DFT-PBE predicts that a (100) film of MnVO4 (about 10 Å thick ({110} on the underlying tetragonal axes), with Se for the outermost O) has an average DOS within approximately ±0.2 eV of the Fermi level of 0.385 states/eV per atom, a DOS spin polarization near EF of 60.85 % and a maximum local spin moment of 3.595 μ_B.

DFT (LDA) gives ordered Si1.5Ge0.5C in P3m1 an average DOS within approximately ±0.2 eV of the Fermi level of 0.176 states/eV per atom.

DFT-PBEsol predicts that the (110) surface plane of intermetallic NbRu2Al in Fm-3m (8.6 Å film) has an average DOS within approximately ±0.2 eV of the Fermi level of 0.563 states/eV per atom.

DFT-PBE gives the (010) surface plane of ordered Zr0.5Ti0.5NbN2 in C2/m (6.3 Å film) an average DOS within approximately ±0.2 eV of the Fermi level of 0.642 states/eV per atom.

DFT-PBEsol predicts that Pd6GeSi2 in P-62m has an average DOS within approximately ±0.2 eV of the Fermi level of 0.225 states/eV per atom.

DFT-PBE gives the (010) surface of VNbS4 in Cmmm (8.3 Å film) an average DOS within approximately ±0.2 eV of the Fermi level of 0.677 states/eV per atom.

DFT-r2SCAN gives the (010) surface plane of nisbite (nickel diantimonide) (15.7 Å film) an average DOS within approximately ±0.2 eV of the Fermi level of 0.442 states/eV per atom.

DFT (LDA) predicts that Ga3PAsSb in P3m1 has an average DOS within approximately ±0.2 eV of the Fermi level of 0.030 states/eV per atom, a GH of 40.99 GPa, a VRH-averaged elastic modulus E of 103.0 GPa, an elastic stiffness constant C11 of 129.3 GPa, an elastic stiffness constant C12 of 43.46 GPa and an elastic stiffness constant C13 of 35.14 GPa.

DFT-PBEsol gives the (100) surface of Ta3WN4 in Imm2 (5.8 Å film) an average DOS within approximately ±0.2 eV of the Fermi level of 0.530 states/eV per atom.

vdW-DF-cx gives the (11-20) surface plane of intermetallic IrCu in R-3m (4.0 Å film) an average DOS within approximately ±0.2 eV of the Fermi level of 1.117 states/eV per atom.

DFT-PBE predicts that the (001) surface plane of WGeSi in Cmcm (11.6 Å film) (remark: doubtful) has an average DOS within approximately ±0.2 eV of the Fermi level of 0.577 states/eV per atom.

WC gives rock-salt NbC in Fm-3m an average DOS within approximately ±0.2 eV of the Fermi level of 0.370 states/eV per atom and a Fermi-surface average of vF of 8.056 10⁵ m/s.

DFT (LDA) gives intermetallic Ru2Al3 in I4/mmm an average DOS within approximately ±0.2 eV of the Fermi level of 0.271 states/eV per atom.

DFT-PBEsol predicts that zirconium nitride in P63/mmc has an average DOS within approximately ±0.2 eV of the Fermi level of 0.370 states/eV per atom and a Fermi-surface average of vF of 4.650 10⁵ m/s.

DFT-r2SCAN predicts that the (110) surface plane of intermetallic ZnPb in Pm-3m (10.4 Å film) has an average DOS within approximately ±0.2 eV of the Fermi level of 0.422 states/eV per atom.

DFT-PBE gives the (11-20) surface plane of tungsten molybdenum nitride (WMo2N3) in P-6m2 (7.1 Å film) an average DOS within approximately ±0.2 eV of the Fermi level of 0.601 states/eV per atom.

PW91 predicts that the (010) surface plane of ordered NbAs0.5P0.5 in Imm2 (5.1 Å film) has an average DOS within approximately ±0.2 eV of the Fermi level of 0.901 states/eV per atom.

PBE+D3 predicts that strontium aluminum silicide (SrAl2Si2) in P-3m1 has an average DOS within approximately ±0.2 eV of the Fermi level of 0.106 states/eV per atom.

DFT-r2SCAN predicts that the (001) surface plane of Pt2Mo-type Ni2V in Immm (15.0 Å film) has an average DOS within approximately ±0.2 eV of the Fermi level of 1.058 states/eV per atom.

DFT-r2SCAN predicts that the (001) surface plane of titanium monoselenide in Pnma (6.2 Å film) has an average DOS within approximately ±0.2 eV of the Fermi level of 0.774 states/eV per atom.

DFT-PBE predicts that the (11-20) surface of FeNi in R-3m (7.6 Å film) has an average DOS within approximately ±0.2 eV of the Fermi level of 1.108 states/eV per atom, a DOS spin polarization near EF of -63.21 % and a maximum local spin moment of 2.937 μ_B.

DFT-PBE predicts that ordered Ta0.5Nb0.5C in P-6m2 has an average DOS within approximately ±0.2 eV of the Fermi level of 0.811 states/eV per atom and a Fermi-surface average of vF of 3.403 10⁵ m/s.

DFT (LDA) predicts that Pt2S2SeTe in Cm has an average DOS within approximately ±0.2 eV of the Fermi level of 0.243 states/eV per atom.

DFT (LDA) gives the (100) surface plane of hafnium vanadium silicide (HfVSi) in P4/nmm (3.6 Å film) an average DOS within approximately ±0.2 eV of the Fermi level of 1.298 states/eV per atom.

DFT-PBE gives Ga2NAs in P3m1 an average DOS within approximately ±0.2 eV of the Fermi level of 0.133 states/eV per atom and a Fermi-surface average of vF of 4.066 10⁵ m/s.

DFT (LDA) predicts that the (100) surface plane of vanadium titanium oxide (VTiO4) in Cmmm (6.5 Å film) has an average DOS within approximately ±0.2 eV of the Fermi level of 0.241 states/eV per atom, a DOS spin polarization near EF of 91.77 % and a maximum local spin moment of 1.054 μ_B.

PBE+D3(BJ) predicts that the (110) surface plane of intermetallic Mg2AgZn in Fm-3m (14.1 Å film) has an average DOS within approximately ±0.2 eV of the Fermi level of 0.343 states/eV per atom.

DFT-PBE gives the (10-11) surface plane of rhombohedral bismuth (7.5 Å film) an average DOS within approximately ±0.2 eV of the Fermi level of 0.183 states/eV per atom.

DFT-PBEsol predicts that the (100) surface plane of ruthenium nickel silicide (RuNiSi4) in C2/m (18.6 Å film) has an average DOS within approximately ±0.2 eV of the Fermi level of 0.311 states/eV per atom.

rev-vdW-DF2 predicts that WNbGe2Si2 in Cm has an average DOS within approximately ±0.2 eV of the Fermi level of 0.269 states/eV per atom.

WC predicts that a (001)-cut slab of strontium tin phosphide (SrSnP) (about 9 Å thick (on the ordered crystal's own axes), with Si for the outermost Sn) has an average DOS within approximately ±0.2 eV of the Fermi level of 0.540 states/eV per atom.

DFT-PBE predicts that the (001) surface plane of Ti2FeS2Se2 in C2/m (10.5 Å film) (remark: doubtful) has an average DOS within approximately ±0.2 eV of the Fermi level of 0.519 states/eV per atom.